Simulation summary

[TM] Ba2CoAgN in P4/mmm: density of states within about 0.4 eV of the Fermi energy = 0.487 states/eV per atom
[HISS] Co4CuAgAl2 in Cmmm, +3% biaxial strain parallel to (001) (remark: doubtful: the run may have ended in a false, metastable or unconverged electronic or spin state): density of states within about 0.2 eV of the Fermi energy = 0.289 states/eV per atom, degree of spin polarisation around EF = -11.65 %, largest atomic spin magnetic moment = 1.902 Bohr magnetons, ΔE vs. the undeformed cell = 168.4 meV/atom, mean in-plane stress σ∥ (positive = tensile) = 4.786 GPa